Simulation summary

* Nb10AgAu [C2/m]: HSE calculated bandgap energy 0.00 eV